a-HfO2 with an OH site density of 6.7 sites/nm², reaction [C4H10N]* + HfCl4 → Cl* + [C4H10N]HfCl3 at a full inhibitor layer of butylamine (bound by BuNH2 + OH* → C4H10N* + H2O; 4.2 per nm²), A = 1.19 nm², P = 10 Pa
functional: transition-state theory on optB88-vdW//r²SCAN+rVV10
remark: not checked against measurements; one patch of a glass that a learned potential made; with estimated vibrations
base-10 logarithm of the per-site net rate in s⁻¹ at 150 °C, assuming no competing reactions: -0.7
base-10 logarithm of the per-site net rate in s⁻¹ at 250 °C, assuming no competing reactions: -0.8
base-10 logarithm of the per-site net rate in s⁻¹ at 350 °C, assuming no competing reactions: -0.9

amorphous SiO2 with 4.1 OH per nm², reaction O-H* + Ru(EtCp)2 → O-Ru(EtCp)* + EtCpH (Ru(EtCp)2 = bis(ethylcyclopentadienyl)ruthenium) at a full inhibitor layer of acetylacetone (enol) (bound by Hacac → C5H7O2* + H*; 0.7 per nm²), 1.45 nm² cell, gas at 10 Pa
functional: transition-state theory on rev-vdW-DF2//r²SCAN+rVV10
remark: not checked against measurements; one patch of a glass that a learned potential made; the slab has a lower form; with estimated vibrations
base-10 logarithm of the per-site net rate in s⁻¹ at 250 °C, assuming no competing reactions: -13.7
base-10 logarithm of the per-site net rate in s⁻¹ at 350 °C, assuming no competing reactions: -11.7

clean TiN(100) surface, reaction C2H5S* + H2 → EtSH + H* at a full inhibitor layer of ethanethiol (bound by EtSH → C2H5S* + ½ H2; 5.0 per nm²), A = 1.78 nm², P = 10 Pa
functional: transition-state theory on r²SCAN+rVV10
remark: this method missed its lab check on layers' densities and losses; from a constrained structure, not a true saddle; the loss may only thin the layer; with estimated vibrations
base-10 logarithm of the per-site net rate in s⁻¹ at 150 °C, assuming no competing reactions: -11.7
base-10 logarithm of the per-site net rate in s⁻¹ at 250 °C, assuming no competing reactions: -8.1
base-10 logarithm of the per-site net rate in s⁻¹ at 350 °C, assuming no competing reactions: -5.6
base-10 logarithm of the per-site net rate in s⁻¹ at 450 °C, assuming no competing reactions: -3.9